Simulation summary

Formula	Space group	Case	Method	Remark	Result	observed
wurtzite MgSe	P63mc	-	PBEsol+D3(BJ)	-	calculated energy gap 2.66 eV	MgSe (zinc blende, F-43m): band gap = 4.05 eV (300 K)
W2Al2S3O5	P1	-	DFT-PBEsol	-	bulk elastic modulus 136 GPa	-
CdPbP₂	I4̄2d	using the CdGeP₂ cell parameters	BEEF-vdW	-	calculated energy gap 0.00 eV	-
SnGe3Pb6	I-4m2	-	hybrid DFT (HSE06)	without LO-TO splitting	highest Γ-point phonon frequency 183 cm^-1	-